GaAlNAs [R3m], (11-20) surface, 3.6 Å film / MACE-MPA-0 (machine-learned potential) / surface energy γ 0.33 J/m²
m-ZrO2(010) surface, film thickness 10.4 Å / optB86b-vdW (remark: doubtful: it includes the strain energy of another functional's geometry) / surface energy γ 2.76 J/m²; vs expt.: ZrO2 (monoclinic, P21/c): mean surface energy = 3.4 J/m² (surface enthalpy, anhydrous surface, averaged over facets, calorimetry on nanoparticles)